Simulation summary

MgBeTe2 (I-42d, tetragonal) was studied in r2SCAN+rVV10, where its CBM effective mass equals 0.38 m₀.
SrTaF6 (R-3m, rhombohedral) was studied in r²SCAN, where its CBM effective mass equals 15.00 m₀.
Am2GeMoO8 (I-4, tetragonal) was studied in r²SCAN, where its CBM effective mass equals 2.40 m₀.
Within r2SCAN+rVV10, Na2LiTlCl6 (R3, rhombohedral) is found to have a CBM effective mass of 1.70 m₀.
Within r²SCAN, RbCuZnF6 (Imma, orthorhombic) is found to have a CBM effective mass of 3.50 m₀.
Within r2SCAN+U, V3O4F2 (P21, monoclinic) is found to have a CBM effective mass of 11.00 m₀.
Within r2SCAN+U, BaUTaO6 (P-31c) is found to have a CBM effective mass of 11.00 m₀.
Within r2SCAN+U, CuHgMn2O6 (C2/m, monoclinic) is found to have a CBM effective mass of 1.60 m₀.
Rb3Ce2YTe6 (C2/m, monoclinic) was studied in r2SCAN+rVV10, where its CBM effective mass equals 19.00 m₀.
MgC20N2F28 (P-1) was studied in r2SCAN+rVV10, where its CBM effective mass equals 1.20 m₀.
Within r²SCAN, DyNbO4 (C2/c) is found to have a CBM effective mass of 1.90 m₀.
freieslebenite AgPbSbS3 was studied in r²SCAN, where its CBM effective mass equals 0.49 m₀.